Simulation summary

Calculations on Mo thermal ALD on Mo(110) with a CpMoH(CO)3–O3–H2 dosing sequence (doses: 10 Pa for 2 s then 100 Pa for 10 s then 100 Pa for 10 s, with 5 s purges) with a mean-field microkinetic model on rev-vdW-DF2 (worse than guessing on published processes) (remark: this model missed its lab check; the model has no sink for the precursor's carbon, so any that stays limits growth; saturation is unsure, as dense layers rebuild the surface; self-limited growth, with solid MoO2 favoured) yield a net Mo GPC at 300 °C of 5.7 atoms/nm².
Calculations on a P atom (bonded to 3 H, and to Ru of the surface) of intact adsorbed PH3 on Ru(0001) slab with an ordered (2×2) overlayer of O adatoms in threefold hcp positions (¼ monolayer) (surface concentration Γ = 0.99 nm⁻²) with PBEsol ΔSCF on r²SCAN+rVV10 geometries (remark: not checked against measurements; at best metastable, as a reacted form is lower) yield a shift in P 2p3/2 core ionisation energy (binding energy plus adsorbate-free surface work function) relative to phosphorus attached to 3 H in PH3 gas of -1.30 eV.
With BEEF-vdW on rescaled rev-vdW-DF2 geometries, we obtain for Ru in place of one Ni atom 0.1 Å below the Ni/Si-terminated NiSi(010) surface (axes b < a < c) (remark: the same calculation in rev-vdW-DF2 missed its lab check on pure metals) an energy to replace one nickel atom with ruthenium, using solid ruthenium and ferromagnetic solid nickel as reservoirs of 0.26 eV and a seg. energy (ref. like site at depth 5.0 Å, negative favors this site) of 0.23 eV.
With r²SCAN with semicore states, we obtain for a Ga atom (bonded to 4 O at 1.81 to 1.86 Å) in indium gallium oxide (amorphous, 1 In per 5 Ga) (undefected host, quenched structure no. 1) (remark: such values missed their lab check; a learned potential made the glass) a C_Q(⁷¹Ga) of -20.5 MHz.